TaTiMo2Si4 (space group Pm, No. 6) | TM (remark: doubtful: it includes the strain energy of another functional's geometry) | formation energy from the elements: -0.58 eV/atom
NaLi3Cu4S4 (space group C2/m, No. 12) | GGA-PBEsol | formation energy from the elements: -0.71 eV/atom
SnGe7C2 (space group I-4m2) | GGA-PBEsol | formation energy from the elements: 0.53 eV/atom
Ti3MoSi2 (space group Cmmm, No. 65) | AM05 (remark: doubtful: it includes the strain energy of another functional's geometry) | formation energy from the elements: -0.63 eV/atom
Ta3Pt (space group Pm-3n) | GGA-PBEsol | formation energy from the elements: -0.42 eV/atom
BaAg4As2 (space group R-3m, No. 166) | HSE | formation energy from the elements: -0.41 eV/atom
V2CN (space group P3m1, No. 156) | PET-MAD-S 1.6 (machine-learned potential) | formation energy from the elements: -0.89 eV/atom
Hg2SiSeS3 (space group P1, No. 1) | r²SCAN | formation energy from the elements: -0.44 eV/atom
CdHg3ZnS5 (space group R3m, No. 160) | r²SCAN | formation energy from the elements: -0.48 eV/atom
RaAgSF (space group P4/nmm) | r²SCAN | formation energy from the elements: -2.21 eV/atom
Sr2La2Ag2Se5S (space group C2/m) | GGA-PBEsol | formation energy from the elements: -1.54 eV/atom
TiZr2S3Se3 (space group P3m1) | optB88-vdW (remark: doubtful: it includes the strain energy of another functional's geometry) | formation energy from the elements: -1.51 eV/atom